{"formula": "TlAlF4", "sg": "C2/c, no. 15", "xc": "HSE06", "calculated widest band gap in the vicinity of the Fermi level [eV]": 5.508, "calculated energy gap between occupied and unoccupied states [eV]": 5.508}
{"formula": "Ag2Zn2TeO6 (010) surface", "sg": "C2/m, no. 12", "case": "slab thickness = 13.8 Å", "xc": "PBEsol", "E_vac − E_CBM [eV]": 4.40}
{"formula": "Sc2C", "sg": "P-3m1, no. 164", "xc": "r2SCAN+SOC", "electronic DOS in a window of about ±0.4 eV centered on the Fermi energy [states/eV per atom]": 0.736}
{"formula": "K4RhO5", "sg": "I4", "case": "Pd substituting for Rh, 1 in 4", "xc": "AM05", "remark": "doubtful: the moment doesn't fit the electron count, so bands are partly filled on this k-mesh", "calculated widest band gap in the vicinity of the Fermi level [eV]": 0.446, "calculated energy gap between occupied and unoccupied states [eV]": 0.015}
{"formula": "Pt5PdCu6", "sg": "P2/m, no. 10", "case": "Pt-site Co (next to 8 Cu and 4 Pt), 1 out of 10", "xc": "HSE06", "remark": "doubtful: it includes the strain energy of another functional's geometry", "energy of substitution [eV]": -0.29}
{"formula": "La2Ni4GeP3", "sg": "P-4m2, no. 115", "case": "Ge-site Si, 1 out of 4", "xc": "optB88-vdW", "electronic DOS in a window of about ±0.4 eV centered on the Fermi energy [states/eV per atom]": 0.550}
{"formula": "Pb2HfRuO6", "sg": "I4/m, no. 87", "xc": "PBEsol", "calculated electronic band gap [eV]": 0.00}
{"formula": "wolframite-type InTaO4", "case": "In-site Ni, 1 out of 4", "xc": "r²SCAN", "total spin magnetic moment of the cell [μB]": 3, "max. atomic spin moment ms [μB]": 2.013}
{"formula": "Ru3PtAl4", "sg": "Pmmm, no. 47", "case": "Al-site Ge (next to 6 Al, 2 Pt and 6 Ru), 1 out of 16", "xc": "HSE06", "energy of substitution [eV]": 0.61}
{"formula": "calcite-type FeBO3", "sg": "R-3c, no. 167", "case": "neutral O self-interstitial, 40-atom cell, μi = μi(pure element)", "xc": "HSE06", "remark": "doubtful: it includes the strain energy of another functional's geometry", "defect formation enthalpy ΔHf [eV]": 3.42}
{"formula": "Pt4S4Se3Te", "sg": "P3m1, no. 156", "xc": "optB88-vdW", "electronic DOS in a window of about ±0.4 eV centered on the Fermi energy [states/eV per atom]": 0.263}
{"formula": "MgO2", "sg": "Pa-3, no. 205", "case": "O-site Br, 1 out of 32", "xc": "SevenNet-l3i5 (machine-learned potential)", "energy of substitution [eV]": 2.58}